{"compound": "LaMg5Sb9Se9S11", "space_group": "Cm", "method": "r2SCAN", "bulk modulus B_0 [GPa]": 16}
{"compound": "GaRbTe2", "space_group": "C2/m", "method": "r2SCAN+rVV10", "bulk modulus B_0 [GPa]": 15}
{"compound": "RuMo2TiU8", "space_group": "Pmmm", "method": "LDA", "bulk modulus B_0 [GPa]": 205}
{"compound": "PtZrSi", "space_group": "F-43m", "method": "r2SCAN", "bulk modulus B_0 [GPa]": 166}
{"compound": "CaLaO4F", "space_group": "Cmcm", "method": "r2SCAN", "bulk modulus B_0 [GPa]": 96}
{"compound": "GaNaRb4P2", "space_group": "Ibam", "method": "PBEsol", "bulk modulus B_0 [GPa]": 6}
{"compound": "Ni5PrP2", "space_group": "Immm", "method": "r2SCAN", "bulk modulus B_0 [GPa]": 163}
{"compound": "ScBiO3", "space_group": "R3c", "method": "r2SCAN+rVV10", "bulk modulus B_0 [GPa]": 101}
{"compound": "Sc4Hf2Tc3Al3", "space_group": "P-3m1", "method": "r2SCAN", "bulk modulus B_0 [GPa]": 116}
{"compound": "Nb2MgO4", "space_group": "Pnnm", "method": "r2SCAN", "bulk modulus B_0 [GPa]": 178}
{"compound": "Ta2Li2TeO9", "space_group": "R3c", "method": "r2SCAN", "bulk modulus B_0 [GPa]": 170}
{"compound": "BaPdSi3", "space_group": "I4mm", "method": "r2SCAN", "bulk modulus B_0 [GPa]": 81}
{"compound": "TiBaHO2", "space_group": "P4/mmm", "method": "r2SCAN", "bulk modulus B_0 [GPa]": 127}
{"compound": "CoAl5Te3O18", "space_group": "Cmm2", "method": "r2SCAN", "bulk modulus B_0 [GPa]": 230}
{"compound": "SnLa3O", "space_group": "Pm-3m", "method": "r2SCAN+rVV10", "bulk modulus B_0 [GPa]": 78}
{"compound": "CuLaSi2", "space_group": "Cmcm", "method": "r2SCAN", "bulk modulus B_0 [GPa]": 100}
{"compound": "BaCo2Mn2O8", "space_group": "C2/m", "method": "r2SCAN+U", "bulk modulus B_0 [GPa]": 99}
{"compound": "Ga3CaN3", "space_group": "R3m", "method": "r2SCAN", "bulk modulus B_0 [GPa]": 147}
{"compound": "AuPd8Ge2", "space_group": "C2/m", "method": "r2SCAN", "bulk modulus B_0 [GPa]": 155}
{"compound": "Zn2Ag2SiO5", "space_group": "C2", "method": "r2SCAN", "bulk modulus B_0 [GPa]": 112}
{"compound": "MnRuSn", "space_group": "F-43m", "method": "r2SCAN", "bulk modulus B_0 [GPa]": 121}
{"compound": "CoK3O4", "space_group": "Fmm2", "method": "r2SCAN+U", "bulk modulus B_0 [GPa]": 34}
{"compound": "ReW3Sc", "space_group": "R3m", "method": "r2SCAN", "bulk modulus B_0 [GPa]": 251}
{"compound": "Nd2CaB15H2", "space_group": "I4/mmm", "method": "r2SCAN", "bulk modulus B_0 [GPa]": 131}
{"compound": "InBi2O6", "space_group": "P4_2/mnm", "method": "r2SCAN", "bulk modulus B_0 [GPa]": 154}
{"compound": "PtNiO3", "space_group": "Pna2_1", "method": "r2SCAN+U", "bulk modulus B_0 [GPa]": 226}
{"compound": "KNaMgBr2Cl2", "space_group": "Pnma", "method": "r2SCAN", "bulk modulus B_0 [GPa]": 13}
{"compound": "WVO4", "space_group": "P-42_1m", "method": "r2SCAN+U", "bulk modulus B_0 [GPa]": 234}
{"compound": "MoSeS", "space_group": "P-3m1", "method": "r2SCAN+D4", "bulk modulus B_0 [GPa]": 51}
{"compound": "CrMg4S5", "space_group": "Cc", "method": "r2SCAN", "bulk modulus B_0 [GPa]": 80}
{"compound": "Pd2MgDy2", "space_group": "P4/mbm", "method": "r2SCAN", "bulk modulus B_0 [GPa]": 83}
{"compound": "NiHf4Si", "space_group": "P4/mcc", "method": "r2SCAN", "bulk modulus B_0 [GPa]": 143}